| compound | symmetry | method | result |
|---|---|---|---|
| Zr2TiNb2N5 | I4mm | SevenNet-0 (machine-learned potential) | lowest zone-centre optic mode frequency (negative when imaginary) 74.42 1/cm |
| monoclinic Zn2Sn2GeO8 | No. 12 | GGA-PBEsol | lowest zone-centre optic mode frequency (negative when imaginary) 85.83 1/cm |
| tetragonal LaRh4Sn6 | No. 121 | PET-OMat-S (machine-learned potential) | lowest zone-centre optic mode frequency (negative when imaginary) 55.66 1/cm |
| monoclinic WTiSiGe3 | No. 5 | PET-MAD-S 1.6 (machine-learned potential) | lowest zone-centre optic mode frequency (negative when imaginary) 108.2 1/cm |
| YScFe2CGe2 | Cm | r²SCAN | lowest zone-centre optic mode frequency (negative when imaginary) 125.8 1/cm |
| tetragonal Nb7Ru | No. 139 | GGA-PBEsol | lowest zone-centre optic mode frequency (negative when imaginary) 127.4 1/cm |
| trigonal NiAgCu4 | No. 164 | EAM (force field) | lowest zone-centre optic mode frequency (negative when imaginary) 36.77 1/cm |
| orthorhombic Fe2Pd6Au | No. 69 | GGA-PBEsol | lowest zone-centre optic mode frequency (negative when imaginary) 96.48 1/cm |
| Sc3Hf2N4 | C2/m | PET-OMAD-S (machine-learned potential) | lowest zone-centre optic mode frequency (negative when imaginary) 122.0 1/cm |
| rhombohedral CoAg2Al2 | No. 160 | EAM (force field) | lowest zone-centre optic mode frequency (negative when imaginary) 46.95 1/cm |
| tetragonal LaCu2P2 | No. 139 | GGA-PBEsol | lowest zone-centre optic mode frequency (negative when imaginary) 106.9 1/cm |
| monoclinic VSnS4 | No. 14 | GGA-PBEsol | lowest zone-centre optic mode frequency (negative when imaginary) 43.13 1/cm |
| V5Mo7 | C2/m | GGA-PBEsol | lowest zone-centre optic mode frequency (negative when imaginary) 113.1 1/cm |
| Cu2In2Sb | C2/m | PET-MAD-S 1.6 (machine-learned potential) | lowest zone-centre optic mode frequency (negative when imaginary) 47.00 1/cm |
| monoclinic Ca2NbN3 | No. 15 | GGA-PBEsol | lowest zone-centre optic mode frequency (negative when imaginary) 80.26 1/cm; average electronic part of the relative permittivity 6.904; static refractive index n(0) averaged over directions 2.628 |
| monoclinic Y2LuScO6 | No. 14 | GGA-PBEsol | lowest zone-centre optic mode frequency (negative when imaginary) 58.85 1/cm |
| orthorhombic Ba2PbF6 | No. 71 | GGA-PBEsol | lowest zone-centre optic mode frequency (negative when imaginary) 39.70 1/cm |
| monoclinic Li5CuO4 | No. 12 | SevenNet-0 (machine-learned potential) | lowest zone-centre optic mode frequency (negative when imaginary) 194.5 1/cm |
| PdIn2 | Fm-3m | MACE-MPA-0 (machine-learned potential) | lowest zone-centre optic mode frequency (negative when imaginary) 121.5 1/cm |
| monoclinic Fe2Nb2O7 | No. 12 | GGA-PBEsol | lowest zone-centre optic mode frequency (negative when imaginary) -113.3 1/cm |
| orthorhombic TaNb2Mo3 | No. 51 | GGA-PBEsol | lowest zone-centre optic mode frequency (negative when imaginary) 73.50 1/cm |
| tetragonal CdHg4SSe4 | No. 119 | PET-OMat-S (machine-learned potential) | lowest zone-centre optic mode frequency (negative when imaginary) 22.28 1/cm |
| tetragonal IrCo8 | No. 139 | r²SCAN | lowest zone-centre optic mode frequency (negative when imaginary) 139.0 1/cm |
| trigonal Ti2V4W3 | No. 164 | MACE-MPA-0 (machine-learned potential) | lowest zone-centre optic mode frequency (negative when imaginary) 84.02 1/cm |